DFT results

At the ωB97M-V/SMD//B3LYP-D4 level, aqueous-phase Si–H scission by HF2⁻ in the SiH(SiH3)2-H cluster model of Si (1 M etchant, 6 more waters treated explicitly, associative channel) (remark: this method missed its lab check) shows a gas-phase electronic contribution to the activation free energy at 25 °C of 46.6 kJ mol⁻¹, a contribution of implicit solvation to the free energy of activation at 25 °C of -0.4 kJ mol⁻¹, a zero-point vibrational energy (ZPVE) contribution to the Gibbs energy of activation at 25 °C of -5.3 kJ mol⁻¹, a finite-temperature enthalpy correction to the Gibbs free energy barrier (without ZPVE) at 25 °C of 6.0 kJ mol⁻¹ and an entropic contribution (−TΔS‡) to the Gibbs free energy of activation at 25 °C of 37.9 kJ mol⁻¹.
At the LC-ωPBE-D3(BJ)/SMD//B3LYP-D4 level, the aqueous-phase B–O bond-breaking reaction between HF and [BF2(OH)-OH]⁻ (3 extra explicit H2O, [etchant] = 1 M, dissociative mechanism) (remark: this method missed its lab check) shows a reactant-complex free energy at 25 °C, referenced to the free reactants of 10.0 kJ mol⁻¹, a ΔG(separated reactants → intermediate) for bond cleavage without replacement at 25 °C of 63.9 kJ mol⁻¹ and a G(product complex) − G(separated reactants) at 25 °C of -5.5 kJ mol⁻¹.
According to HISS + one-dimensional multiphonon theory with HSE06 coupling, O_i in alpha-quartz silicon(IV) oxide (space group #154) (spin magnetic moments of 0 and 1 μB in charge states 0 and -1, respectively) (remark: a lower electronic state was found; one vibration describes it poorly; other routes probably dominate; such values missed their lab check badly, and real capture can be far faster) has a direct MPE hole capture cross section at 300 K (initial charge -1) of 2.8e-15 cm².
At the LDA level, m-HfO2 (P21/c) with 12.5 cat.% Si clustered on adjacent cation sites (fully relaxed Hf28Si4O64 supercell) (remark: the monoclinic phase is strongly distorted) shows a mean static relative permittivity at constant strain of 19.0, a lowest eigenvalue of the clamped static dielectric tensor of 15.4, an intermediate principal static dielectric constant (strain-clamped) of 17.9 and a largest principal static dielectric constant at fixed strain of 23.5.
At the r²SCAN + a wind-force scattering model level, the jump of one host Si atom into a neighboring Si vacancy in HfSi2 (space group Cmcm) (3.4 Å jump with fractional vector 0, -0.2, -0.5, from the 4c Si site whose nearest neighbor is Si at 2.58 Å to the 4c Si site whose nearest neighbor is Si at 2.39 Å) (remark: this method missed its lab check; its sign is often wrong in transition metals) shows a K (= Z*_w·ρ, j ∥ jump direction, negative along the electron flow) of -49 μΩ-cm, a wind effective valence–resistivity product K for current parallel to b (negative for momentum transfer that pushes the atom along the electron flow) of -29 μΩ-cm and an electron-wind coefficient K = Z*_wind ρ for current along c (negative for a push along the electron flow) of -100 μΩ-cm.
According to r2SCAN, Rh_Si in beta-trisilicon tetranitride (charge +1, atom: Si with 4 N at 1.71 to 1.75 Å, 2.9 Å from the defect) has a ground-state partial charge on silicon from Bader analysis of 3.08 e and a shift in the QTAIM atomic charge of Si from its value in the defect-free crystal of 0.00 e.
According to HSE06 (partly with r²SCAN force constants) + T-matrix and Boltzmann transport, Ta_In in zinc blende indium monoarsenide (space group #216) (N_defect = 1e20 cm^-3, charge state +2, free-carrier scattering omitted) (remark: the same calculation in r2SCAN missed its lab check on dopants that give free carriers; the defect's scattering is probably a little low; the change in the bonds probably reaches beyond the atoms calculated; from a small supercell, whose images affect the defect strongly) has a mean phonon-defect scattering rate τ⁻¹ at a frequency of 0.5 THz of 0.16 ns⁻¹, a mean phonon-defect scattering rate τ⁻¹ at a frequency of 1 THz of 6.3 ns⁻¹, a mean phonon-defect scattering rate τ⁻¹ at a frequency of 1.5 THz of 46 ns⁻¹ and a mean phonon-defect scattering rate τ⁻¹ at a frequency of 2 THz of 61 ns⁻¹.
According to r²SCAN+rVV10, an unsupported 8-cation-layer (010) slab cleaved from ferroelectric o-Hf0.5Zr0.5O2 (Pca21) (polarization along the c axis, alternating Hf/Zr layers, coverage of 2 H2O per 27 Å² on each surface) (remark: not checked against measurements; sensitive to the arrangement of H) has a vacuum-level difference ΔE_vac between the two sides (absolute value) of 0.00 eV and an ionization potential change ΔI compared with the bare slab (bulk valence band top to vacuum level, both faces averaged) of -0.69 eV.
According to optB88-vdW on rev-vdW-DF2 geometries, an ordered monolayer of the thiol C4H10S (R-SH → RS* + ½ H2, R = butyl) on bare W(110) (4.04 molecules per nm², 2 per cell) (remark: this kind of calculation missed its lab check; such changes were mostly too negative; noisy by about 0.05 eV) has a work function difference (coated minus uncoated) of -2.13 eV.
At the r²SCAN+rVV10//rev-vdW-DF2 level, SiI2CH3(ads) → SiICH3(ads) + I(ads) on Si-terminated tetragonal MoSi2(112) (remark: not checked against measurements) shows a reaction energy with each species adsorbed separately of -0.46 eV.
According to RPBE + transition-state theory with r²SCAN vibrations, Nb on Al's site paired with one Al vacancy in niobium trialuminide (Al3Nb) (space group #139) (D0_22 structure) (remark: the same calculation in r2SCAN missed its lab check on diffusion in compounds; uses lower magnetic states in which it wasn't relaxed) has a lg D of the defect itself, ⊥ c, 300 °C, D in cm² s⁻¹ of -13.9.
At the optB88-vdW//rev-vdW-DF2 level, SiH3* dissociation to SiH2* + H* on the NiSi(111) surface exposing both Ni and Si (remark: not checked against measurements) shows a reaction energy with each species adsorbed separately of -0.39 eV.
According to HSE06 + one-dimensional multiphonon theory, Sb_Al in corundum (aluminium oxide) (spin magnetic moments of 0 and 1 μB in charge states +2 and +1, respectively) (remark: one charge is never the lowest (negative U); from an extrapolated curve; other routes probably dominate; such values missed their lab check badly, and real capture can be far faster) has a direct non-radiative multiphonon capture cross-section for electrons at 300 K, defect initially in charge state +2 of 2.9e-16 cm², a direct non-radiative multiphonon capture cross-section for electrons at 150 K, defect initially in charge state +2 of 2.1e-16 cm², a direct non-radiative multiphonon capture cross-section for electrons at 450 K, defect initially in charge state +2 of 6.8e-16 cm², an electron trapping coefficient at 300 K via direct multiphonon emission, trap charge state +2 prior to capture of 5.4e-09 cm³/s and an E_a of the electron capture cross section around 300 K, defect initially in charge state +2 of 0.04 eV.
At the r²SCAN+rVV10 level, the reaction Hf-O + HBr → Hf-Br + H-O of one molecule with one Hf-O bond in vitreous HfO2 (at one 2.26 Å bond picked as typical, with the attacked Hf bonded to 7 O, and the leaving O to 4 Hf at angles of 103°, 114° and 137° to the bond, in the product) (remark: a learned potential made the glass; other bonds change too; the molecule falls apart with no barrier) shows a partial charge of the attacked hafnium from Bader analysis of 2.58 e, a Bader effective charge of the departing O atom of -1.31 e, an AIM charge on the bromine atom from the reactant molecule of -0.62 e and a Bader charge on the transferred H atom of 0.63 e.
According to scalar-relativistic ωB97M-V, an isolated pair of neutral S and Sr atoms (lowest electronic state found, relative to the separate atoms) (remark: not checked against measurements) has an interaction potential at an internuclear distance of 0.5 Å of 1193.3 eV, an interaction potential at an internuclear distance of 0.6 Å of 676.7 eV, an interaction potential at an internuclear distance of 0.7 Å of 421.2 eV, an interaction potential at an internuclear distance of 0.8 Å of 277.5 eV, an interaction potential at an internuclear distance of 0.9 Å of 185.8 eV and an interaction potential at an internuclear distance of 1 Å of 123.9 eV.
According to CCSD(T)//ωB97X-D3(BJ), gaseous MgCpH (name: (cyclopentadienyl)hydridomagnesium) (remark: not checked against measurements; more diffuse functions might bind the anion more; the ion is at best metastable) has an adiabatic electron affinity (AEA) of -0.19 eV and a vertical detachment energy (VDE) of the anion of 0.24 eV.
According to r²SCAN-D4/SMD//B3LYP-D4 with 12 explicit outer waters, the ligand substitution [Ni(H2O)6]²⁺ + C7H5N2⁻ ⇄ [Ni(C7H5N2)(H2O)5]⁺ + H2O in aqueous medium (ligand, in any protonation state: benzimidazole) (remark: the same calculation in ωB97M-V/SMD missed its lab check; the method's mean absolute error on like measurements is 1.9 log units) has a decadic logarithm of the complexation constant at 25 °C of 9.1.
At the r²SCAN with HSE06 band edges level, Si_As in CuAu-ordered GaAlAs2 (atomically ordered alloy, each species in equilibrium with its pure elemental phase) (remark: not checked against measurements) shows a formation energy with the Fermi level at midgap of 1.55 eV and a thermodynamically stable charge state at E_F = E_VBM + E_g/2 of -1 e.
At the harmonic transition-state theory on optB88-vdW//rev-vdW-DF2 level, the reaction Ti(N(CH3)2)(NH3)(Cp)* → Ti(N(CH3)2)(NH2)(Cp)* + H* on N/Ti-terminated TiN(100) (remark: the same calculation in rev-vdW-DF2 missed its lab check on barriers) shows a log10 k_fwd (s⁻¹) at 200 °C of 9.8, a log10 k_fwd (s⁻¹) at 300 °C of 10.2, a log10 k_fwd (s⁻¹) at 400 °C of 10.4 and a log10 of the site-normalized backward rate constant in s⁻¹ at unit coverages, 300 °C of 1.6.
At the r2SCAN level, an O atom (neighbours Ga at 1.78 Å (which has 4 O), Ga at 1.79 Å (4 O); 3.39 Å from the defect) at interstitial H (charge -1; as H on metal; nearest metals Zn at 1.6 Å, Zn at 1.8 Å, In at 2.7 Å, Zn at 3.2 Å and Zn at 3.6 Å) in a-InGaZnO4 model prepared by cooling at 270 K/ps (remark: not checked against measurements; a learned potential made the glass; the structure isn't a minimum in HSE06; usually not the lowest form at this charge; without the cell's charged background, about 0.2 eV higher per unit of positive charge; with the core hole its sign may differ) shows an O 1s binding energy shift without final-state effects, relative to the O average in the defect-free film of -0.90 eV and a ΔE_B(O 1s, initial state) with respect to the same site in the defect-free cell of -0.97 eV.
At the scalar-relativistic r²SCAN level, an isolated pair of neutral S and Ru atoms (lowest electronic state found, the interaction energy over the bare nuclei's repulsion) (remark: not checked against measurements) shows a φ(r = 2 Å) of -0.000855.
At the harmonic transition-state theory on r²SCAN+rVV10//rev-vdW-DF2 level, the surface reaction SiF3CH3_ads → SiF2CH3_ads + F_ads on single-crystal Mo(110) (remark: the same calculation in rev-vdW-DF2 missed its lab check on barriers; DFT didn't follow the whole path) shows a log10 k_fwd (s⁻¹) at 200 °C of 9.0, a log10 k_fwd (s⁻¹) at 300 °C of 9.4, a log10 k_fwd (s⁻¹) at 400 °C of 9.6, a log10 of the site-normalized backward rate constant in s⁻¹ at unit coverages, 300 °C of 3.0 and a log10 of the reaction probability per gas-surface collision at 300 °C of -2.3.
At the ωB97X-D3(BJ) level, gaseous PH2(OEt) (name: ethoxyphosphine) shows a ZPE correction of 2.430 eV.
At the r2SCAN level, a Zn atom (bonded to 4 O; 3.77 Å from the defect) at an O vacancy (charge 0; the missing O was bonded to 1 Ga and 2 Zn; nearest metals Ga at 1.5 Å, Zn at 1.6 Å, Zn at 2.0 Å, Ga at 3.1 Å and Zn at 3.6 Å) in amorphous Ga-Zn-O with Ga:Zn = 1:2 (remark: such values missed their lab check; a learned potential made the glass) shows a C_Q (e²qQ/h) of ⁶⁷Zn of 25.1 MHz and an asymmetry parameter of the nuclear quadrupole interaction of 0.47.
According to HISS, V_O with 2 added H near the a-SiO2/a-InGaZnO4 interface (d_int = 6.4 Å (in a-InGaZnO4, from interface #1)) (remark: one site in one model; shallow levels aren't counted; the passivant doesn't stay bonded at the defect; includes a wider rearrangement of the stack; its depth differs with its charge) has a most stable defect charge state with the Fermi energy at the amorphous InGaZnO4 valence-band edge of 4 e and an equilibrium charge state at E_F = E_C in a-InGaZnO4 of 2 e.
At the B2GP-PLYP-D3(BJ)//ωB97X-D3(BJ) level, the gas-phase dissociative electron attachment e⁻ + Mg(OH)(OtBu) → Mg(OtBu) + OH⁻ (remark: not checked against measurements) shows a thermodynamic energy threshold E_thr at 0 K of 2.85 eV.
At the ωB97M-V//ωB97X-D3(BJ) level, dissociative ionization of gaseous PtO by electron impact to give Pt + O⁺ + 2 e⁻ (remark: not checked against measurements; includes a large, rough spin-orbit shift; a ground state's spin is unsure) shows a thermodynamic energy threshold E_thr at 0 K of 17.46 eV.
According to LAK on r²SCAN geometries, an O atom (bonded to 4 Zn; 3.78 Å from the defect) at interstitial H (charge -1; as H on metal; nearest metals Ga at 1.6 Å, Zn at 1.9 Å, Ga at 2.5 Å, Zn at 3.2 Å and Zn at 3.5 Å) in amorphous oxide with a metal composition of In:Ga:Zn = 1:3:6 (remark: such values missed their lab check; a learned potential made the glass; usually not the lowest form at this charge) has a ¹⁷O NMR quadrupolar coupling parameter C_Q of 0.71 MHz.
According to r²SCAN+rVV10, V_O near the a-HfO2/a-InGaZn4O7 interface (6.7 Å into the amorphous InGaZn4O7 from interface 1, total charge 0, reaction: the O vacancy + H2 → 2 H on its cations) (remark: one path at one site in one model; not checked against measurements) has an initial-state energy on the reaction path, measured from the bare neutral site and isolated H2 of 0.31 eV, an E_TS relative to neutral site + H2(g) of 1.80 eV and an energy change from the isolated neutral site and gaseous H2 to the final state of 1.10 eV.
At the r²SCAN+rVV10//rev-vdW-DF2 level, splitting of CCHC(CHC)CHC* into co-products CCHCCHC* and CHC* on the (0001) face of cobalt (remark: the same calculation in rev-vdW-DF2 missed its lab check; its magnetic state may differ from rev-vdW-DF2's) shows an activation barrier relative to the adsorbed reactant of 1.20 eV.
According to HSE06, an O vacancy near the interface of Hf0.5Zr0.5O2 on SiO2 on Si(001) (0.4 Å into the amorphous SiO2 from interface 3, the second interface of SiO2 with Hf0.5Zr0.5O2, at a site bonded to 1 Hf + 1 Si + 1 Zr) (remark: one site in one model; one charge is only metastable; not converged with the cell's size; this method missed its lab check; includes rebonding) has a 1D configuration coordinate offset ΔQ, charge states +1/0 of 12.5 amu^½ Å.
At the RPBE + transition-state theory with r²SCAN vibrations level, vanadium trialuminide (Al3V) (space group #139) (D0_22 structure, 0.2 at.% excess V) (remark: the same calculation in r2SCAN missed its lab check on diffusion in compounds; a lower path may exist) shows an activation energy for net-transport (non-tracer) diffusion of whole formula units along the c axis at 300 °C of 2.36 eV, a base-10 logarithm of the formula-unit diffusion coefficient for net, non-tracer transport parallel to c, in cm²/s, at 100 °C of -34.5, a base-10 logarithm of the formula-unit diffusion coefficient for net, non-tracer transport parallel to c, in cm²/s, at 300 °C of -23.3 and a base-10 logarithm of the formula-unit diffusion coefficient for net, non-tracer transport parallel to c, in cm²/s, at 400 °C of -20.3.